First-principles data

[HSE06 on r2SCAN+rVV10 geometries] wurtzite Al0.75Sc0.25N doped with 8.33% Ga on the cation sites, uniform switching path through layered-hexagonal, (0001) film, ε_biax = 0%, one quasirandom Al32Sc12Ga4N48 cell (remark: not checked against measurements): polarisation switching barrier = 306.9 meV per formula unit
[hybrid DFT (HSE06)] an As dangling bond (backed by one Al, one Ga and one In) with added OH near the interface of Al2O3 on As-terminated In0.5Ga0.5As(001), 0.8 Å into the In0.5Ga0.5As from interface 2, the lower As-terminated (001) face of In0.5Ga0.5As against Al2O3 (remark: one site in one model; the defect moves or rebonds away from this site; the site was built around H, so may be tight; a lower structure may be missing; the passivant doesn't stay bonded at the defect; not checked against measurements): binding energy (positive if bound) relative to a free OH radical (Fermi level at mid-gap of In0.5Ga0.5As) = 3.07 eV
[r2SCAN with a full core hole] amorphous In-Zn oxide (In:Zn = 1:3), O atom (neighbours Zn at 1.99 Å (which has 4 O), In at 2.06 Å (4 O), In at 2.18 Å (5 O), In at 2.44 Å (5 O); 2.7 Å from the defect) at an O vacancy (charge 0; the missing O was bonded to 2 In and 1 Zn; nearest metals Zn at 1.6 Å, In at 1.9 Å, In at 2.3 Å, Zn at 2.7 Å and Zn at 3.1 Å), 1 eV broadening, energy scale calibrated to ZnO's measured peak (remark: such values missed their lab check; a learned potential made the glass; it may ionize in a larger cell): onset energy of the oxygen K-edge NEXAFS spectrum at the 0.25 Mb level = 531.24 eV, O K-edge XAS centroid (528–548 eV) = 538.15 eV, photon energy at the only peak of the oxygen K-edge X-ray absorption spectrum = 536.5 eV
[B3LYP-D4/C-PCM] first intermediate in the aqueous cleavage of the Si-N bond of Si(NH2)2F-NHSiH3 (a cluster model of silicon nitride) by acid hydrolysis with H3O⁺, 4 further explicit waters, etchant at 1 mol/L, associative path; at this point: adduct: interatomic distance r(Si-N) for the bond to the departing group = 1.719 Å, new Si–O bond length = 1.755 Å, angle between the newly formed bond and the leaving-group bond = 117 deg
[B3LYP-D4/C-PCM] first transition state (TS1) in the aqueous reaction of H2O with Si(CH3)(OH)2-NHSiH3 (SiCN model cluster, Si-N bond cleavage), 3 further explicit waters, in pure water, associative path; at this point: Si-O forms and H transfer: interatomic distance r(Si-N) for the bond to the departing group = 1.999 Å, unsigned wavenumber of the imaginary mode = 782 cm^-1, incipient Si–O bond length = 2.047 Å, angle between the forming bond and the leaving-group bond = 173 deg
[ωB97M-V/SMD//B3LYP-D4] Si(GeH3)2(OH)-H (solvent: water), reactant, before attack at the bond written as a dash: Si(central)–H(leaving) Wiberg index = 0.93, charge of the central Si in Knizia's intrinsic atomic orbital scheme = 0.78 e, net atomic charge of the leaving H from IAO population analysis = -0.14 e, ε_HOMO = -9.087 eV, lowest unoccupied MO energy (orbital may be spatially diffuse) = 0.900 eV
[CCSD(T)//ωB97X-D3(BJ)] gas-phase DI channel e⁻ + SnHCl3 → 2e⁻ + SnHCl2⁺ + Cl (remark: not checked against measurements): 0 K thermochemical threshold energy = 11.97 eV
[hybrid DFT (HSE06)] an O vacancy near the interface of Al2O3 on 4H-SiC(0001), 0.5 Å into the amorphous Al2O3 from interface 2, the C face, (000-1), of 4H-SiC against Al2O3, at a site bonded to 1 Al + 1 C (remark: one site in one model; one charge is only metastable; a lower structure may be missing; this method missed its lab check): vertical +2-to-+1 level measured from the valence band maximum of 4H-SiC = 0.09 eV, structural relaxation energy after vertical charging, q = +2 to q = +1 = 0.43 eV, total mass-weighted displacement, +2/+1 = 1.2 amu^½ Å
[hybrid DFT (HSE06)] α-alumina, V_Al-V_O associate, charge-state-specific ground-state geometry (remark: not checked against measurements): lowest eigenvalue of the elastic dipole tensor in charge state -1, with the Fermi level at the VBM (positive for lattice expansion) = 2.3 eV, intermediate principal value of the elastic dipole tensor (positive = expansive) for charge state -1, Fermi level at the VBM = 5.8 eV, largest elastic dipole eigenvalue at charge -1, Fermi energy at the valence-band maximum (positive if the lattice expands) = 13.9 eV
[r2SCAN on r2SCAN+rVV10 geometries] bare Si(100), with buckled dimers (p(2×2)), Cl atom (bonded to Hf; one of 2 alike) of intact adsorbed HfCl4, coverage 0.85 per nm² (remark: at best metastable, as a reacted form is lower; less sure, as electrons probably drifted into a level that the hole pulls down): final-state partial charge on Cl from Bader analysis, including the charge of the core hole = 0.08 e, Bader electron gain ΔN of the adsorbate in response to core ionization (overestimates the transferred charge) = 0.38
[optB88-vdW//PBE0-D3(BJ)] the gas-phase reaction Ir(acac)(CO)2 → Ir(acac)(CO) + CO, acac: acetylacetonate (remark: not checked against measurements): molar enthalpy of reaction at 298 K = 289.0 kJ/mol
[harmonic transition-state theory on optB88-vdW//rev-vdW-DF2] the reaction CNH2* → NH2* + C* on Al-terminated RuAl(100) (remark: the same calculation in rev-vdW-DF2 missed its lab check on barriers): log10(k_f/s⁻¹) at 200 °C = 7.8, log10(k_f/s⁻¹) at 300 °C = 8.8, log10(k_f/s⁻¹) at 400 °C = 9.6, log10(k_rev/s⁻¹) at 300 °C, per site at unit coverages = 0.5
[r2SCAN + T-matrix and Boltzmann transport] indium gallium zinc oxide in No. 160, Na_Zn, modeled as ordered, 1 x 10^20 defects per cm^3 of charge -1, ignoring phonon scattering by free carriers, mean over all directions (remark: this method missed its lab check on dopants that give free carriers; the defect's scattering is probably a little low; the change in the bonds probably reaches beyond the atoms calculated; the real, disordered material conducts heat much less well; probably a little high, from the phonon mesh): reduction in lattice thermal conductivity at 300 K = 7.8 %, thermal resistivity increment ΔW (300 K) = 3.4 m K/kW
[r2SCAN with HSE06 band edges] ordered In0.125Al0.875N in No. 8, Cd_In, ordered alloy, μ(Cd) = 0 eV, μ(In) = 0 eV, with μ = 0 for each pure element (remark: not checked against measurements): E_form at the VBM (q = -1) = 4.03 eV, defect formation energy with E_F halfway between the VBM and CBM = 1.77 eV
[RPBE + defect scattering theory] titanium disilicide in No. 63, F_Ti (remark: not checked against measurements; a host atom left its site as it relaxed): orientationally averaged specific residual resistivity (dilute limit) = 99.7 μΩ cm per at.%
[ωB97M-V] gas-phase reaction Pb(OMe)2 → PbH(OMe) + HCHO (remark: not checked against measurements; the saddle lies below the separated products): enthalpy of activation at 298 K (one step) = 122.7 kJ/mol, one-step free-energy barrier, ΔG‡, at T = 298 K and p = 1 bar = 125 kJ/mol, one-step free-energy barrier, ΔG‡, at T = 500 K and p = 1 bar = 126 kJ/mol, one-step free-energy barrier, ΔG‡, at T = 700 K and p = 1 bar = 126 kJ/mol, Δ‡S (one step, 298 K, 1 bar) = -9 J/(mol K)
[ωB97M-V//ωB97X-D3(BJ)] gas-phase reaction ReO3H⁻ → ReO2H + O⁻ (remark: not checked against measurements; a ground state's spin is unsure): ΔE of dissociation at 0 K = 6.83 eV
[a collision-limit estimate on ωB97M(2)//PBE0-D3(BJ) with Lindemann falloff] gas-phase reaction CHCCCH → CHCCC + H (remark: not checked against measurements): log10 of the upper-bound rate coefficient in s⁻¹ (300 °C, 100 Pa N2 buffer gas) = -33.4
[HISS] O vacancy with added NH near the a-Al2O3/a-InGaZnO4 interface, 6.4 Å into the a-InGaZnO4 from interface 1 (remark: one site in one model; shallow levels aren't counted; the passivant doesn't stay bonded at the defect; includes a wider rearrangement of the stack): stable defect charge at E_F − E_V = 0, with E_V that of a-InGaZnO4 = 4 e, stable charge state at the CBM of amorphous InGaZnO4 = 0.00 e
[B3LYP-D4/C-PCM] second activated complex formed as HF splits the gallium–phosphorus bond of Ga(OH)2(H2O)-PH2 (a cluster mimicking GaP) in aqueous solution, 4 further explicit waters, etchant at 1 mol/L, a path on which the metal first binds the new group; at this point: Ga-F forms: interatomic distance r(Ga-P) for the bond to the departing group = 2.385 Å, unsigned wavenumber of the imaginary mode = 85 cm^-1, incipient Ga–F bond length = 2.625 Å, angle between the forming bond and the leaving-group bond = 63 deg
[r2SCAN+rVV10] non-crystalline Si3N4 with 4.3 surface NH2 and 4.3 surface NH per square nanometer, tricarbonyl(trimethylenemethane)ruthenium adsorbed on a full inhibitor layer of butylamine (bound by BuNH2 → C4H11N*; 1.7 per nm²), surface cell area 1.16 nm² (remark: one patch of a glass that a learned potential made; the reference layer relaxed to a lower form; the slab has a lower form): shortest intermolecular H···H contact (molecule to inhibitor) = 2.25 Å, precursor Ru height above the top non-hydrogen atom of the undisturbed layer = 0.6 Å, net Bader charge of the adsorbed molecule = -0.02 e
[r2SCAN+rVV10] isolated slab with 6 metal-atom layers built from bulk ferroelectric Pca21 HfO2 in the (001) orientation, polar c axis, 2 H2O adsorbed on each surface per 26 Å² cell, surfaces labeled by the as-cut polarization (remark: this method missed its lab check; the film left that phase as it relaxed, and what it became depends on the search; rough, as the bare film leaves this phase): integral adsorption energy per H2O, starting from the uncovered film (negative for exothermic uptake) = -1.609 eV
[harmonic transition-state theory on rev-vdW-DF2] reaction Rh(acac)(cod)* → Rh(cyclo[CH2CH2CHCHCH2CHCHCH])(acac)* + H* on Rh(111) precovered with 2.5 CH3 per nm², 1.57 nm² cell, acac: acetylacetonate, cod: 1,5-cyclooctadiene (remark: this method missed its lab check on clean surfaces' barriers; the search may have missed a lower arrangement of the layer; any barrier to entering the layer is left out; may be too fast, as any rise to the separated fragments isn't counted): log10 of the reactive sticking coefficient at 300 °C, neglecting site blocking by the layer = 0.0
[PBE0-D3(BJ)] gaseous Sc(Me-amd)3, Me-amd: N,N'-dimethylacetamidinato: d_min(Sc-N), central atom to ligand = 2.183 Å, longest Sc–N distance from central atom to ligand = 2.194 Å, intrinsic atomic orbital partial charge on the central scandium = 1.36 e, Bader charge of the central Sc atom = 2.10 e
[harmonic transition-state theory on RPBE//rev-vdW-DF2] the reaction Si3H8* → SiH3SiH2* + SiH3* on Co/Si-terminated CoSi(100) (remark: an adsorbate has partly split; it probably has a faster way to split): log10(k_f/s⁻¹) at 200 °C = 8.1, log10(k_f/s⁻¹) at 300 °C = 8.9, log10(k_f/s⁻¹) at 400 °C = 9.5
[CCSD(T)//ωB97X-D3(BJ)] the gas-phase dissociative ionization e⁻ + Sb(NH2)3 → Sb(NH2)2 + NH2⁺ + 2 e⁻ (remark: not checked against measurements): 0 K thermochemical threshold energy = 14.08 eV
[r2SCAN-D4//ωB97X-D3(BJ)] gas-phase dissociative ionization e⁻ + SnH2(OMe2) → SnH(OMe2)⁺ + H + 2 e⁻ (remark: not checked against measurements): 0 K thermochemical threshold energy = 8.77 eV
[hybrid DFT (HSE06)] ruthenium atom replacing tungsten next to a missing sulfur atom in a free-standing 2H-WS2 monolayer (remark: such values missed their lab check): (+/0) charge transition level above the VBM = 0.32 eV, (+/0) charge transition level below the CBM = 2.04 eV, defect level ε(+1/0) with respect to the vacuum level = -5.80 eV, (0/−) charge transition level above the VBM = 1.94 eV, (0/−) charge transition level below the CBM = 0.43 eV, defect level ε(0/-1) with respect to the vacuum level = -4.18 eV
[HSE06 at r2SCAN's lattice] 4H-silicon carbide, F_i-F_i associate, 4H polytype, charge 0, C1 symmetry, local vibrational mode: the highest of 2, mainly a stretch of Si-F, in a phonon gap (remark: its lab check passed, but had no case like this): mode frequency (harmonic) = 711 cm^-1
[transition-state theory on rev-vdW-DF2//r2SCAN+rVV10] clean Pt(111), reaction [C2H3O2]* + MoCl5 → Cl* + [C2H3O2]MoCl4* at a full inhibitor layer of acetic acid (bound by AcOH → C2H3O2* + ½ H2; 7.2 per nm²), 1.67 nm² periodic slab, gas held at 10 Pa (remark: not checked against measurements; a product has no bond to the surface, and might desorb; an unconfirmed saddle; each molecule is taken to wait as the bound ion; the adsorbed precursor is ionized, so this holds only at about one per cell; with estimated vibrations): common logarithm of the net per-site reaction rate in s⁻¹ at 250 °C, competition from other reactions ignored = -17.7, common logarithm of the net per-site reaction rate in s⁻¹ at 400 °C, competition from other reactions ignored = -14.0, common logarithm of the net per-site reaction rate in s⁻¹ at 550 °C, competition from other reactions ignored = -11.6
[r2SCAN+rVV10] HfCl4 on the bare (111) surface of bixbyite In2O3, molecular adsorption, coverage 0.56 nm⁻² (remark: not checked against measurements; partly dissociated, with a bond stretched by over 18%; at best metastable, as a reacted form is lower in r2SCAN+rVV10): adsorption energy (negative if bound) = -2.86 eV
[RPBE//r2SCAN+rVV10] clean Cu(100) surface after uptake of 11.8 N atoms/nm², reaction NH3(g) → N(surface) + 3/2 H2(g), 1.01 nm² supercell (remark: r2SCAN+rVV10 missed its lab check; the slab may be too thin): mean differential reaction energy over the range from zero to this coverage = 2.22 eV